Relaxed structures from a DFT study of an ordered monolayer of the thiol C6HF5S (R-SH → RS* + ½ H2, R = pentafluorophenyl) on bare Ag(111)

They can include metastable forms, forms that only their symmetry keeps from distorting, and reference structures, such as a clean host or a free molecule. Many lattices were held, and may come from another functional. Learned potentials proposed many of the starting structures, and made any amorphous part.

A slab (28 Ag, 12 C, 10 F and 2 S atoms), relaxed in rev-vdW-DF2 with the first 14 atoms held:
52
Lattice="-10.089 -2.4964 0 0 -4.9927 0 0 0 30" pbc="T T F"
Ag -7.206 -5.825 1
Ag -4.324 -5.825 1
Ag -8.648 -3.328 1
Ag -5.765 -3.328 1
Ag -2.882 -3.328 1
Ag 0 -3.328 1
Ag -1.441 -0.832 1
Ag -8.648 -6.657 3.354
Ag -7.206 -4.161 3.354
Ag -4.324 -4.161 3.354
Ag -1.441 -4.161 3.354
Ag -5.765 -1.664 3.354
Ag -2.883 -1.664 3.354
Ag 0 -1.664 3.354
Ag -5.799 -4.982 5.739
Ag -2.894 -5.015 5.707
Ag -7.233 -2.496 5.727
Ag -4.358 -2.508 5.705
Ag -1.454 -2.52 5.736
Ag -0.031 -0.016 5.713
Ag -8.665 -5.024 5.751
Ag -4.335 -5.825 8.038
Ag -8.709 -3.374 8.035
Ag -2.988 -3.326 8.037
Ag -10.035 -5.861 8.119
Ag -7.194 -5.776 8.137
Ag -5.774 -3.319 8.123
Ag -1.47 -0.949 8.079
S -1.39 -4.301 9.984
S -7.083 -2.372 10.129
F -5.001 -5.12 10.727
F -9.358 -5.378 11.59
C -0.78 -4.728 11.577
C -6.228 -1.983 11.622
F -2.246 -1.612 11.713
C -5.324 -5.919 11.78
C -9.913 -6.435 12.231
C -1.326 -0.804 12.296
F -7.36 -3.783 12.7
C -6.493 -2.744 12.771
C -4.729 -5.628 13.001
F -3.862 -4.592 13.106
C -9.545 -6.679 13.55
C -0.974 -1.061 13.615
C -5.909 -2.472 14.003
C -5.017 -1.408 14.124
F -8.654 -5.878 14.176
C -0.031 -0.253 14.247
F -1.551 -2.082 14.289
F -6.196 -3.239 15.075
F -4.437 -1.131 15.304
F -9.768 -2.988 15.521

A slab (28 Ag, 12 C, 10 F and 2 S atoms), relaxed in rev-vdW-DF2 with the first 14 atoms held:
52
Lattice="-5.7651 -4.9927 0 1.4413 -7.4891 0 0 0 30" pbc="T T F"
Ag -4.324 -10.818 1
Ag -2.882 -8.321 1
Ag 0 -8.321 1
Ag -4.324 -5.825 1
Ag -1.441 -5.825 1
Ag -2.882 -3.328 1
Ag 0 -3.328 1
Ag -4.324 -9.153 3.354
Ag -1.441 -9.153 3.354
Ag -2.883 -6.657 3.354
Ag 0 -6.657 3.354
Ag -4.324 -4.161 3.354
Ag -1.441 -4.161 3.354
Ag 0 -1.664 3.354
Ag -2.914 -9.969 5.718
Ag -4.345 -7.471 5.728
Ag -1.474 -7.482 5.706
Ag 1.41 -7.49 5.708
Ag -2.933 -4.972 5.727
Ag -0.025 -4.977 5.696
Ag -1.463 -2.484 5.721
Ag -4.407 -10.839 8.028
Ag -2.928 -8.223 8.089
Ag -0.119 -8.235 8.065
Ag -4.341 -5.776 8.117
Ag -1.495 -5.786 8.056
Ag -0.015 -3.406 8.057
Ag -2.863 -3.328 8.062
S -2.698 -9.88 9.995
S -0.153 -1.608 9.977
F 0.63 -6.39 11.248
F -2.652 -4.562 11.439
C -1.803 -9.74 11.498
C 0.184 -1.043 11.61
F -2.217 -7.394 11.657
C 1.316 -7.239 12.052
C -2.666 -3.379 12.098
C -1.756 -8.537 12.216
F -4.769 -8.196 12.188
C -4.993 -6.908 12.533
C -4.101 -11.797 13.328
C -2.129 -3.335 13.381
C -1.238 -8.475 13.506
F -4.383 -10.541 13.727
C -4.648 -6.497 13.817
F -1.601 -4.441 13.941
C -2.155 -2.137 14.096
F -1.214 -7.308 14.179
C -4.908 -5.184 14.21
F -4.085 -7.364 14.681
F -1.644 -2.082 15.34
F -4.571 -4.766 15.443

A slab (28 Ag, 12 C, 10 F and 2 S atoms), relaxed in rev-vdW-DF2 with the first 14 atoms held:
52
Lattice="-10.089 -2.4964 0 0 -4.9927 0 0 0 30" pbc="T T F"
Ag -7.206 -5.825 1
Ag -4.324 -5.825 1
Ag -8.648 -3.328 1
Ag -5.765 -3.328 1
Ag -2.882 -3.328 1
Ag 0 -3.328 1
Ag -1.441 -0.832 1
Ag -8.648 -6.657 3.354
Ag -7.206 -4.161 3.354
Ag -4.324 -4.161 3.354
Ag -1.441 -4.161 3.354
Ag -5.765 -1.664 3.354
Ag -2.883 -1.664 3.354
Ag 0 -1.664 3.354
Ag -8.67 -5.015 5.701
Ag -5.792 -5.004 5.719
Ag -2.896 -4.989 5.731
Ag -7.224 -2.502 5.727
Ag -4.358 -2.526 5.74
Ag -1.469 -2.501 5.732
Ag -0.033 -0.026 5.722
Ag -10.05 -5.89 8.047
Ag -4.323 -5.844 8.038
Ag -7.276 -5.87 8.087
Ag -8.679 -3.372 8.061
Ag -2.957 -3.352 8.125
Ag -5.803 -3.284 8.113
Ag -1.465 -0.781 8.102
S -1.448 -2.491 10.013
S -6.138 -4.851 10.076
F -8.523 -6.338 11.253
F -3.352 -4.397 11.399
C -7.059 -4.469 11.527
C -2.005 -2.45 11.681
F -5.701 -2.553 11.945
C -8.081 -5.3 12.007
F -0.68 -0.519 12.118
C -2.883 -3.408 12.196
C -6.659 -3.416 12.36
C -1.541 -1.466 12.562
C -8.631 -5.127 13.273
C -3.301 -3.379 13.521
C -7.194 -3.229 13.629
F -9.568 -5.982 13.739
C -1.931 -1.434 13.896
F -4.174 -4.307 13.98
C -8.184 -4.092 14.094
C -2.823 -2.392 14.38
F -6.743 -2.229 14.418
F -1.457 -0.483 14.729
F -8.7 -3.935 15.324
F -3.214 -2.366 15.664

A slab (32 Ag, 12 C, 10 F and 2 S atoms), relaxed in rev-vdW-DF2 with the first 16 atoms held:
56
Lattice="0 9.9855 0 -5.7651 0 0 0 0 30" pbc="T T F"
Ag -2.882 1.664 1
Ag 0 1.664 1
Ag -4.324 4.161 1
Ag -1.441 4.161 1
Ag -2.882 6.657 1
Ag 0 6.657 1
Ag -4.324 9.153 1
Ag -1.441 9.153 1
Ag -4.324 0.832 3.354
Ag -1.441 0.832 3.354
Ag -2.883 3.329 3.354
Ag 0 3.329 3.354
Ag -4.324 5.825 3.354
Ag -1.441 5.825 3.354
Ag -2.883 8.321 3.354
Ag 0 8.321 3.354
Ag -4.337 2.496 5.738
Ag -1.428 2.457 5.718
Ag -5.763 4.981 5.716
Ag -2.897 4.975 5.697
Ag -1.427 7.45 5.718
Ag -4.337 7.49 5.739
Ag -2.899 9.966 5.697
Ag -0.001 9.973 5.717
Ag -2.887 1.634 8.046
Ag -1.482 4.117 8.006
Ag -1.485 9.11 8.006
Ag -0.024 1.681 8.132
Ag -4.304 4.121 8.105
Ag -2.885 6.627 8.05
Ag -0.021 6.674 8.13
Ag -4.308 9.114 8.111
S -5.359 0.2 10.148
S -5.361 5.185 10.141
F -2.618 4.117 10.968
F -2.618 9.113 10.973
C -4.249 0.834 11.36
C -4.254 5.819 11.354
C -3.036 0.21 11.684
C -3.04 5.199 11.678
F -0.058 2.526 11.934
F -0.07 7.507 11.926
C -4.646 1.905 12.173
C -4.655 6.891 12.165
C -2.26 0.624 12.761
C -2.265 5.618 12.755
F -1.123 4.975 13.074
F -1.119 9.964 13.079
C -3.891 7.331 13.24
C -3.882 2.339 13.251
C -2.678 1.701 13.543
C -2.685 6.696 13.533
F -4.297 3.373 14.014
F -4.305 8.37 13.997
F -1.923 2.115 14.576
F -1.93 7.118 14.563

A slab (32 Ag, 12 C, 10 F and 2 S atoms), relaxed in rev-vdW-DF2 with the first 16 atoms held:
56
Lattice="-11.5302 0 0 0 -4.9927 0 0 0 30" pbc="T T F"
Ag -8.648 -3.328 1
Ag -5.765 -3.328 1
Ag -2.882 -3.328 1
Ag 0 -3.328 1
Ag -10.089 -0.832 1
Ag -7.206 -0.832 1
Ag -4.324 -0.832 1
Ag -1.441 -0.832 1
Ag -10.089 -4.161 3.354
Ag -7.206 -4.161 3.354
Ag -4.324 -4.161 3.354
Ag -1.441 -4.161 3.354
Ag -8.648 -1.664 3.354
Ag -5.765 -1.664 3.354
Ag -2.883 -1.664 3.354
Ag 0 -1.664 3.354
Ag -11.524 -4.991 5.708
Ag -5.758 -4.991 5.708
Ag -10.089 -2.477 5.725
Ag -7.198 -2.484 5.707
Ag -4.324 -2.477 5.726
Ag -1.434 -2.484 5.708
Ag -8.635 -0.006 5.763
Ag -2.87 -0.006 5.763
Ag -5.776 -3.356 8.008
Ag -0.01 -3.356 8.007
Ag -8.646 -3.293 8.057
Ag -2.881 -3.292 8.058
Ag -10.03 -0.771 8.127
Ag -7.217 -0.813 8.128
Ag -4.266 -0.771 8.13
Ag -1.452 -0.812 8.128
S -11.479 -1.419 10.103
S -5.717 -1.421 10.105
F -9.843 -4.074 11.182
F -4.077 -4.082 11.187
C -6.118 -0.308 11.412
C -0.35 -0.307 11.409
C -11.015 -4.283 11.832
C -5.251 -4.287 11.836
F -8.176 -1.455 11.776
F -2.402 -1.462 11.778
C -7.304 -0.484 12.138
C -1.534 -0.487 12.138
C -11.314 -3.474 12.924
C -5.549 -3.477 12.927
C -7.614 -4.686 13.239
C -1.845 -4.69 13.238
F -10.468 -2.497 13.307
F -4.7 -2.501 13.31
C -6.736 -3.674 13.63
C -0.971 -3.675 13.628
F -8.758 -4.887 13.925
F -2.988 -4.894 13.925
F -7.04 -2.882 14.676
F -1.278 -2.881 14.672

A slab (32 Ag, 12 C, 10 F and 2 S atoms), relaxed in rev-vdW-DF2 with the first 16 atoms held:
56
Lattice="0 9.9855 0 -5.7651 0 0 0 0 30" pbc="T T F"
Ag -2.882 1.664 1
Ag 0 1.664 1
Ag -4.324 4.161 1
Ag -1.441 4.161 1
Ag -2.882 6.657 1
Ag 0 6.657 1
Ag -4.324 9.153 1
Ag -1.441 9.153 1
Ag -4.324 0.832 3.354
Ag -1.441 0.832 3.354
Ag -2.883 3.329 3.354
Ag 0 3.329 3.354
Ag -4.324 5.825 3.354
Ag -1.441 5.825 3.354
Ag -2.883 8.321 3.354
Ag 0 8.321 3.354
Ag -4.323 2.483 5.713
Ag -1.453 2.455 5.739
Ag -5.749 4.977 5.723
Ag -2.881 4.971 5.693
Ag -1.453 7.447 5.739
Ag -4.322 7.475 5.713
Ag -5.749 9.97 5.722
Ag -2.881 9.963 5.692
Ag -1.416 4.146 8.03
Ag -1.415 9.138 8.029
Ag -2.884 1.621 8.102
Ag -0.046 1.699 8.086
Ag -4.268 4.075 8.059
Ag -2.882 6.614 8.103
Ag -0.045 6.691 8.086
Ag -4.266 9.067 8.056
S -4.442 0.666 10.069
S -4.43 5.669 10.074
F -1.734 4.499 10.933
F -1.742 9.486 10.923
C -3.355 1.218 11.344
C -3.346 6.217 11.353
C -2.149 0.576 11.655
C -2.141 5.573 11.665
F -4.903 2.929 11.933
F -4.893 7.929 11.942
C -3.738 2.284 12.169
C -3.729 7.283 12.179
C -1.36 0.975 12.728
C -1.353 5.971 12.74
F -0.219 0.32 13.026
F -0.213 5.315 13.038
C -2.963 2.699 13.246
C -2.954 7.697 13.257
C -1.761 2.048 13.523
C -1.754 7.044 13.535
F -3.362 3.733 14.019
F -3.352 8.73 14.031
F -0.993 2.445 14.553
F -0.986 7.441 14.565

A slab (20 Ag, 6 C, 5 F and 1 S atoms), relaxed in rev-vdW-DF2 with the first 10 atoms held:
32
Lattice="-7.2064 2.4964 0 0 -4.9927 0 0 0 30" pbc="T T F"
Ag -2.882 -3.328 1
Ag 0 -3.328 1
Ag -4.324 -0.832 1
Ag -1.441 -0.832 1
Ag -5.765 1.664 1
Ag -1.441 -4.161 3.354
Ag -5.765 -1.664 3.354
Ag -2.883 -1.664 3.354
Ag 0 -1.664 3.354
Ag -4.324 0.832 3.354
Ag -4.337 -2.536 5.707
Ag -1.467 -2.531 5.72
Ag -5.78 -0.022 5.712
Ag -2.893 -0.021 5.713
Ag -7.204 2.457 5.725
Ag -4.34 -0.894 8.011
Ag -0.011 -3.35 8.064
Ag -2.836 -3.349 8.115
Ag -1.46 -0.853 8.067
Ag -5.84 1.645 8.125
S -4.328 1.431 10.142
C -4.325 -2.156 11.209
F -1.938 -2.088 11.248
F -6.711 -2.075 11.251
C -5.52 -1.617 11.709
C -3.126 -1.623 11.707
C -5.528 -0.61 12.669
C -3.111 -0.618 12.669
F -6.69 -0.092 13.112
F -1.947 -0.108 13.114
C -4.318 -0.115 13.155
F -4.314 0.884 14.061

A slab (20 Ag, 6 C, 5 F and 1 S atoms), relaxed in rev-vdW-DF2 with the first 10 atoms held:
32
Lattice="-7.2064 2.4964 0 0 -4.9927 0 0 0 30" pbc="T T F"
Ag -2.882 -3.328 1
Ag 0 -3.328 1
Ag -4.324 -0.832 1
Ag -1.441 -0.832 1
Ag -5.765 1.664 1
Ag -1.441 -4.161 3.354
Ag -5.765 -1.664 3.354
Ag -2.883 -1.664 3.354
Ag 0 -1.664 3.354
Ag -4.324 0.832 3.354
Ag -4.341 -2.523 5.719
Ag -1.45 -2.522 5.687
Ag -5.756 -0.016 5.742
Ag -2.908 -0.038 5.718
Ag -0.001 -0.035 5.7
Ag -2.844 -3.386 8.035
Ag -0.025 -3.356 8.032
Ag -4.31 -0.852 8.123
Ag -1.451 -0.882 8.055
Ag -5.822 1.612 8.126
S -4.689 -2.361 10.172
F -0.496 -4.725 10.84
C -5.555 -1.233 11.221
C -6.939 -1.273 11.442
F -3.492 -0.176 11.766
C -4.829 -0.264 11.931
C -0.376 -2.869 12.286
F -1.709 -2.927 12.464
C -5.449 0.634 12.795
C -6.832 0.589 12.963
F -4.725 1.563 13.454
F -0.236 -1.017 13.771

A slab (20 Ag, 6 C, 5 F and 1 S atoms), relaxed in rev-vdW-DF2 with the first 10 atoms held:
32
Lattice="-7.2064 2.4964 0 0 -4.9927 0 0 0 30" pbc="T T F"
Ag -2.882 -3.328 1
Ag 0 -3.328 1
Ag -4.324 -0.832 1
Ag -1.441 -0.832 1
Ag -5.765 1.664 1
Ag -1.441 -4.161 3.354
Ag -5.765 -1.664 3.354
Ag -2.883 -1.664 3.354
Ag 0 -1.664 3.354
Ag -4.324 0.832 3.354
Ag -4.346 -2.531 5.688
Ag -1.455 -2.516 5.726
Ag -5.793 -0.033 5.7
Ag -2.873 -0.042 5.722
Ag -0.026 -0.012 5.743
Ag -2.963 -3.386 8.034
Ag -4.342 -0.885 8.032
Ag -0.006 -3.37 8.111
Ag -5.776 1.629 8.052
Ag -1.476 -0.825 8.155
S -0.991 -2.282 10.203
F -5.47 -1.111 10.656
C -6.897 0.714 11.287
C -5.702 -0.006 11.425
F -0.978 0.049 12.105
C -7.07 1.789 12.173
C -4.732 0.311 12.369
F -3.629 -0.453 12.484
C -6.119 2.117 13.136
C -4.938 1.384 13.233
F -6.33 -1.834 13.971
F -4.016 -3.296 14.161
